When ScBiRa2O6 (Fm-3m, cubic) is calculated with r2SCAN meta-GGA, the energy separation between the two highest valence bands is 0.00 eV.
We ran r2SCAN meta-GGA on SnNaClF2 (P2_1/m, monoclinic) and found that its energy separation between the two highest valence bands is 0.35 eV.
When NaTl3(SeO4)2 (P-3m1) is calculated with r2SCAN meta-GGA, the energy separation between the two highest valence bands is 0.00 eV.
When AlHgCsF6 (Imma, orthorhombic) is calculated with r2SCAN meta-GGA, the energy separation between the two highest valence bands is 0.47 eV.
We ran r2SCAN+rVV10 on AgK5Br6 (C2/m, monoclinic) and found that its energy separation between the two highest valence bands is 0.01 eV.
We ran r2SCAN meta-GGA on KSO2Cl (P2_1, monoclinic) and found that its energy separation between the two highest valence bands is 0.00 eV.
When TiK2OSe2 (C2/m, monoclinic) is calculated with r2SCAN+rVV10, the energy separation between the two highest valence bands is 0.03 eV.
When CuCs2Sb (Cmcm, orthorhombic) is calculated with r2SCAN+rVV10, the energy separation between the two highest valence bands is 0.39 eV.
We ran r2SCAN meta-GGA on SrVO3Cl (Pnma) and found that its energy separation between the two highest valence bands is 0.00 eV.
We ran r2SCAN+rVV10 on Ba4SbAsBr2 (P2/m, monoclinic) and found that its energy separation between the two highest valence bands is 0.09 eV.
We ran r2SCAN+rVV10 on Cs3PdBr5 (P4/mbm) and found that its energy separation between the two highest valence bands is 0.00 eV.
We ran r2SCAN meta-GGA on BiLiRb2F6 (Fm-3m, cubic) and found that its energy separation between the two highest valence bands is 1.80 eV.
When PtS2 (Fd-3m, cubic) is calculated with r2SCAN meta-GGA, the energy separation between the two highest valence bands is 0.00 eV.
We ran r2SCAN+rVV10 on NaRb3Cs4Cl8 (R-3m, rhombohedral) and found that its energy separation between the two highest valence bands is 0.00 eV.
When C4H4Al2Br6N2 (P21/c) is calculated with r2SCAN+rVV10, the energy separation between the two highest valence bands is 0.00 eV.
When BiAuS2 (Pm) is calculated with r2SCAN+rVV10, the energy separation between the two highest valence bands is 0.10 eV.